Simulation summary

pyrite-type PdN2, (110) face, 5.1 Å slab | LDA (remark: doubtful: it includes the strain energy of another functional's geometry) | surface energy σ 0.08 J/m2
LuGe (P21/m, No. 11) | GGA-PBEsol | near-Fermi-level density of states (DOS, window half-width ≈ 0.4 eV) 0.439 states/eV per atom | shear modulus (VRH average) 60.42 GPa | VRH Young's modulus 148.9 GPa | Poisson's ratio (Voigt–Reuss–Hill average) 0.232 | vL (polycrystal) 4.146 km s⁻¹ | transverse elastic wave velocity in the polycrystal 2.450 km s⁻¹
TiSn2PtSe8 (P2/m, No. 10), neutral Se vacancy (next to 1 Sn and 2 Ti), 24-site supercell | r²SCAN+rVV10 | near-Fermi-level density of states (DOS, window half-width ≈ 0.4 eV) 0.168 states/eV per atom
Mg4In3 (P63/m, No. 176), (0001) face, 5.3 Å slab | HSE | near-Fermi-level density of states (DOS, window half-width ≈ 0.2 eV) 0.465 states/eV per atom
ScHfAu4 (C2/m, No. 12), (010) face, 7.0 Å slab | GGA-PBEsol | near-Fermi-level density of states (DOS, window half-width ≈ 0.2 eV) 0.679 states/eV per atom
HfZrC (P3m1, No. 156), N replacing C, 1 in every 9 substituted | vdW-DF2 (remark: doubtful: it includes the strain energy of another functional's geometry) | substitution energy -1.91 eV
ordered MoS0.5Te1.5 (C2/m, No. 12), 2D form, thickness 1 layer | r²SCAN | computed direct gap Eg,dir 1.236 eV
Cs2KI3 (P-3m1) | HSE12 | computed band gap 5.12 eV